Simulation summary

compound, system, functional, remark, result
α-quartz SiO2, "defect pair of hafnium incorporated on the silicon sublattice and boron incorporated on the silicon sublattice (HfSi–BSi), charge 0, spin 1/2, about C1 symmetry, nucleus: Hf with 4 O at 1.90 to 2.03 Å, part of the defect, 2.03 Å from the atom with the most spin", DD-PBE0 on HSE06 geometries, -, atomic spin population (Voronoi partitioning) 0.003 electrons
fluorinated (-111) face of monoclinic-phase HfO2 carrying 18.3 fluorine atoms per square nanometer, "Si atom (bonded to 3 H and N; Si-N 1.70 Å) of intact adsorbed trisilylamine, areal coverage of 0.76 per square nanometer", r2SCAN ΔSCF on r2SCAN+rVV10 geometries, "not checked against measurements; the surface is metastable, as it has a lower form; a bond of the surface opens", "Si 2p3/2 BE shift from the gas-phase SiH3(NSi2H6) value for Si with bonds to 3 H and N 0.07 eV; silicon 2p3/2 initial-state core-level shift relative to Si bonded to 3 H and N in gaseous SiH3(NSi2H6) 1.24 eV; ΔE_FS(Si 2p3/2) vs. Si(3 H, N) in SiH3(NSi2H6)(g) -1.17 eV"